Compound & System & Functional & Remark & Infrared band strength per cell for out-of-plane polarisation [km/mol] \\
\hline
α-cristobalite SiO2(101) with 4.9 single silanols per nm² & band of the O-H stretch of hydrogen-bonded OH bonded to Si (one mode per cell) at the reacting site before the step O-HfCl3* + iPrOH → O-HfCl2(OiPr)* + HCl (earlier: HfCl4 binds at O-H and loses Cl as HCl), 1.6 nm² cell & r2SCAN+rVV10 & not checked against measurements & 110 \\